tetragonal LiGaS<sub>2</sub> [#115]
functional: TM
CBM effective mass: 0.25 mₑ